Calculated properties

| Compound | Symmetry | Case | Functional | Remark | Specific surface energy [J/m2] | measured |
|---|---|---|---|---|---|---|
| Sr2OTe | Cmcm | (010) surface, 14.6 Å film | PBEsol | - | 0.52 | - |
| tetragonal CuInSn2(110) surface | P4/mmm, #123 | 4.5 Å thick | HSE06 | doubtful: it includes the strain energy of another functional's geometry | 0.45 | - |
| monoclinic Ge3Se2Te(010) surface | P21/m, #11 | 4.0 Å thick | LDA | doubtful: it includes the strain energy of another functional's geometry | 0.30 | - |
| alpha-Al(001) surface | - | 6.0 Å thick | EAM (force field) | - | 0.94 | Al (Fm-3m): mean surface energy 1.14 J/m² (in ultra high vacuum or helium) |
| cubic TaNbWMo(110) surface | F-43m, #216 | 9.1 Å thick | PET-MAD-S 1.6 (machine-learned potential) | - | 2.82 | - |
| trigonal Sr2Ni4GeSi(10-10) surface | P-3m1, #164 | 10.5 Å thick | WC | doubtful: it includes the strain energy of another functional's geometry | 1.77 | - |
| Fe2CoNi3 | P-3m1 | (11-20) surface, 6.2 Å film | MEAM (force field) | - | 2.12 | - |
| rhombohedral Au3Cu(11-20) surface | R-3m, #166 | 5.7 Å thick | HSE06 | doubtful: it includes the strain energy of another functional's geometry | 1.08 | - |
| tetragonal Zn4O3S(100) surface | I-42m, #121 | 11.9 Å thick | PBEsol | - | 1.61 | - |
| monoclinic Na2Li2HfO4(001) surface | C2/m, #12 | 12.2 Å thick | SevenNet-l3i5+D3(BJ) (machine-learned potential) | - | 0.78 | - |
| VGaO2 | R-3m | (11-20) surface, 8.3 Å film | r2SCAN | - | 0.93 | - |
| rhombohedral ScSnO2(11-20) surface | R-3m, #166 | 6.4 Å thick | MS1 | doubtful: it includes the strain energy of another functional's geometry | 1.13 | - |
| RhBi2 | P21/c | (010) surface, 13.6 Å film | MACE-MPA-0 (machine-learned potential) | - | 0.63 | - |
| BaGdO3 | R-3c | (10-10) surface, 5.3 Å film | r2SCAN | - | 0.97 | - |
| tetragonal WRu2Ga(110) surface | P4/mmm, #123 | 8.4 Å thick | WC | doubtful: it includes the strain energy of another functional's geometry | 2.43 | - |
| trigonal CsFeGaF6(11-20) surface | P312, #149 | 5.4 Å thick | HSE06 | - | 0.28 | - |